## the reaction CH3CH(CH3)NH2* → CH3CH(CH3)NH* + H* on Al/Cu-terminated η2-CuAl(001) (axes b < c < a)
rev-vdW-DF2 results
remark: this method missed its lab check
activation energy from the adsorbed reactant: 1.03 eV
ETS − E(gas-phase reactant): -0.40 eV

## CH₃O* on O-precovered Ru(0001), 5.9 O nm⁻², lateral cell area: 1.02 nm²
rev-vdW-DF2 results
net charge of the adsorbed species by Bader analysis: -0.40 e
adsorbate-induced work function change: -0.64 eV
harmonic ν_max of the adsorbate: 3028 1/cm

## a-In–Ga–Zn–O with cation ratio In:Ga:Zn = 4:1:1, O atom (bonded to 3 In and 1 Ga; 2.73 Å from the defect) at an O vacancy (charge +2; the missing O was bonded to 4 In; nearest metals In at 2.0 Å, In at 2.3 Å, In at 2.5 Å, In at 2.6 Å and In at 3.1 Å)
r2SCAN results
remark: such values missed their lab check; a learned potential made the glass; includes a lasting rearrangement of the glass
¹⁷O quadrupolar coupling constant C_Q: 3.84 MHz
EFG asymmetry parameter η: 0.64

## a-In–Ga–Zn–O with cation ratio In:Ga:Zn = 3:1:1, O atom (bonded to 1 In, 1 Ga and 1 Zn; 2.58 Å from the defect) at interstitial H (charge -1; as H on metal; nearest metals In at 1.9 Å, In at 2.0 Å, Zn at 2.7 Å, Ga at 2.9 Å and In at 3.4 Å)
r2SCAN results
remark: not checked against measurements; a learned potential made the glass; usually not the lowest form at this charge; without the cell's charged background, about 0.2 eV higher per unit of positive charge; with the core hole its sign may differ
initial-state oxygen 1s core-electron binding energy minus its mean value in the film without defects: 0.18 eV
initial-state oxygen 1s core-electron binding energy minus that of the same atom without the defect: 0.19 eV

## Mo–O bond cleavage in MoO₂(OH)-OMoO₂OH (a cluster model of MoO₃) by HF₂⁻ in aqueous solution, 4 additional explicit H₂O, etchant at 1 mol L⁻¹, path starting with binding of the new group at the metal center
ωB97M-V/SMD//B3LYP-D4 results
remark: this method missed its lab check; the metal has fewer neighbors than in many solids, so may react far more easily than its film; the metal may hold too few waters; ωB97M-V's barriers on metals are below measured ones; forms with a further bridge, which can be much lower, were left out
free energy of activation ΔG_act (25 °C, max. rise from reactants or any prior minimum): 27.1 kJ mol⁻¹
log10(k_Eyring/s⁻¹) per bond at 25 °C with 1 mol/L etchant: 8.1

## 4H-SiC, nearest-neighbor As(Si)–Hᵢ pair, at the k site of the Si sublattice, magnetization 0 μB (charge state +2) and 1 μB (charge state +1), metastable geometry in charge state +2
r2SCAN results
remark: one charge is never the lowest (negative U); the pair isn't bound at some charges; such values missed their lab check
reorganization energy in charge state +2, from the optimized geometry of charge state +1: 1.24 eV

## V_In defect in the vicinity of the interface between Al₂O₃ and the As-terminated (001) surface of In₀.₅Ga₀.₅As, 8.4 Å into In₀.₅Ga₀.₅As from interface 2, lower As-terminated (001) In₀.₅Ga₀.₅As against Al₂O₃, site bonded to 4 As
HISS results
remark: one site in one model; one charge is only metastable; the defect moves or rebonds away from this site; not converged with the cell's size; the same calculation in HSE06 missed its lab check
thermodynamic charge-state transition energy (+1/0) from the valence band top of In₀.₅Ga₀.₅As: 0.96 eV

## monoclinic HfO₂, nearest-neighbor Sr(Hf)–Cuᵢ pair, charge +2, spin 1/2, about C1 symmetry, nucleus: O with 1 O at 2.09 Å and 4 Hf at 2.15 to 2.45 Å, 2.09 Å from the atom with the most spin
HSE06 results
¹⁷O principal hyperfine coupling constant (smallest in magnitude): -8.97 MHz
principal component of A(¹⁷O) with the second-largest magnitude: -9.88 MHz
principal component of A(¹⁷O) with the largest absolute value: -207 MHz
A_iso^core(¹⁷O): 56.3 MHz

## monoclinic ZrO₂ (space group P2₁/c, #14), H(O) defect, 3-fold O site, q = -1
PBEsol results
dNN(H–Zr): 2.08 angstrom
2nd shortest H-Zr interatomic distance around H: 2.11 angstrom
3rd shortest H–Zr interatomic distance: 2.16 angstrom
dNN(H–O): 2.45 angstrom
2nd shortest H-O interatomic distance around H: 2.55 angstrom

## B adatom on Mo(110) precovered with 24.0 B atoms per nm², lateral cell area: 1.75 nm²
optB88-vdW//rev-vdW-DF2 results
remark: the same calculation in rev-vdW-DF2 missed its lab check on clean surfaces; the search may have missed a lower arrangement of the layer; the clean surface's cell may differ in width
change in E_ads with respect to the pristine surface (positive = less strongly bound): -1.02 eV

## OsAl intermetallic (space group Pm3̄m, #221), freestanding 2.97 nm (110) film, number of atomic layers: 14, T: 300 K, transport axis: [001]
r2SCAN results
remark: not checked against measurements
ballistic conductance divided by width (Gb/W): 44.5 G₀/nm
Sharvin conductance per unit area: 1.16 ×10¹⁵ S/m²
specific ballistic conductance (G/A) divided by its bulk value: 0.925
conductivity relative to bulk at the same constant relaxation time: 0.750

## zincblende AlAs, O(As) defect, M_tot = 1 μ_B at q = 0, M_tot = 0 μ_B at q = -1
DD-r2SCAN results
remark: such values missed their lab check
reorganization energy in charge state 0, from the optimized geometry of charge state -1: 0.95 eV
reorganization energy in charge state -1, from the optimized geometry of charge state 0: 0.69 eV